Computed values

## amorphous SiO2 with a monoclinic HfO2(001) overlayer, interstitial H (charge -1; 4.5 Å into the monoclinic HfO2 from the interface; nearest its centre are H at 0.0 Å, Hf at 2.0 Å and O at 2.1 Å) in a stack
PBEsol on HSE06 geometries results
remark: atoms' shifts narrowly missed their lab check; one small model of the interface
initial-state Hf 4f binding-energy shift caused by the defect (one atom 2.0 Å from the defect's centre): -0.35 eV
initial-state O 1s binding-energy shift caused by the defect (one atom 2.1 Å from the defect's centre): -0.51 eV
initial-state Hf 4f binding-energy shift caused by the defect (mean over 2 atoms 2.1 Å from the defect's centre): -0.25 eV
initial-state O 1s binding-energy shift caused by the defect (mean over 2 atoms 2.2 Å from the defect's centre): -0.28 eV
initial-state O 1s binding-energy shift caused by the defect (one atom 2.3 Å from the defect's centre): -0.15 eV
initial-state O 1s binding-energy shift caused by the defect (one atom 2.4 Å from the defect's centre): -0.19 eV